DFT results

Interstitial Na in Cu2HgSnSe2S2 in C2 was studied in a hydrogen-like model (on r2SCAN's band mass) (remark: a hydrogen-like estimate), where its donor ionization energy equals 0.00 eV and its deepest defect transition level, from the nearer of the VBM and CBM equals 0.00 eV.
an Y2GaSn(10-1) slab in P21/m, No. 11 was studied in r2SCAN+rVV10, where its γ_surf equals 1.03 J m-2.
Within r2SCAN meta-GGA, the (110) surface of LaIr5Si2 in Immm is found to have an E_vac − EF of 4.04 eV.
Zn15CoW8O32 in P1 was studied in r2SCAN+U (remark: the magnetic order is undecided), where its largest local moment equals 2.47 μ_B, its μ_0M_s equals 0.05 T and its energy change from FM to the most stable non-FM ordering equals -1 meV per magnetic atom.
ScHf in Pmma, No. 51 was studied in r2SCAN meta-GGA, where its shear modulus equals 48 GPa and its Young's modulus equals 120 GPa.
Within HSE06 hybrid DFT, AlGeSe3 in P-31m, No. 162 is found to have a computed minimum direct energy gap of 2.52 eV and a computed Eg (with SOC) of 2.07 eV.
Within r2SCAN meta-GGA, Ba6Mg7 in R-3m is found to have a net spin moment of 0.00 μB per atom.
The (21-1) surface of Ta11MoSi24 in C2 was studied in r2SCAN meta-GGA, where its γ_surf equals 2.08 J m-2.
Within r2SCAN meta-GGA, BiSc6Se3 in P21/m is found to have a mass density of 5.23 g/cm3, a ΔE vs. competing phases of 100 meV/atom, an E_coh of 4.60 eV atom⁻¹ and a DOS at EF of 0.64 per eV per atom.
AgVN2 in I-42d, No. 122 was studied in r2SCAN meta-GGA, where its net spin moment equals 0.00 μB per atom.
Within r2SCAN meta-GGA, an α-CdCrO4(010) slab (treated as non-magnetic) is found to have a γ_surf of 0.54 J m-2.
DyOBr in R-3m was studied in r2SCAN meta-GGA, where its clamped-ion permittivity ε∞ computed with the r2SCAN functional equals 3.78.
a Sr3Rh2Sn7(101) slab in Cmmm, No. 65 was studied in r2SCAN meta-GGA, where its E_vac − EF equals 3.79 eV.
Within r2SCAN meta-GGA, Sr2CaReO6 in P21/c (remark: the magnetic order is undecided) is found to have a net spin moment of 0.10 μB per atom.
Within r2SCAN meta-GGA, ScPd2In2 in P-3m1, No. 164 is found to have a shear modulus of 44 GPa and a Young's modulus of 117 GPa.
Sc4SeS2 in R-3m, No. 166 was studied in r2SCAN+rVV10, where its net spin moment equals 0.00 μB per atom.
YRh4Ge2 in Pnma was studied in r2SCAN meta-GGA, where its shear modulus equals 65 GPa and its Young's modulus equals 174 GPa.
Within HSE06 hybrid DFT, Ag4GaIr3(SO4)8 in C2/m is found to have a net spin moment of 0.00 μB per atom.
The (130) surface of Ti3GaN in Cmcm was studied in r2SCAN meta-GGA, where its E_vac − EF equals 3.96 eV.
Within r2SCAN meta-GGA, MnPtO4 in P21/c is found to have a largest local moment of 2.40 μ_B, a μ_0M_s of 0.00 T and an energy change from FM to the most stable non-FM ordering of -26 meV per magnetic atom.
Within r2SCAN+rVV10, InGeTe3 in P-31m, No. 162 is found to have a mass density of 5.90 g/cm3, a ΔE vs. competing phases of -24 meV/atom and an E_coh of 3.09 eV atom⁻¹.
Within HSE06 hybrid DFT, Ag2S3 in Fdd2 is found to have a computed band gap of 1.71 eV.
TiAuAl2 in P4/mmm was studied in r2SCAN+rVV10, where its shear modulus equals 78 GPa and its Young's modulus equals 197 GPa.
Dy5Zn3 in P4/mmm was studied in r2SCAN meta-GGA (remark: 4f moments left out; the magnetic order is undecided), where its largest local moment equals 0.14 μ_B, its μ_0M_s equals 0.07 T, its absolute DOS spin polarization at EF equals 0.00 % and its energy change from FM to the most stable non-FM ordering equals 2 meV per magnetic atom.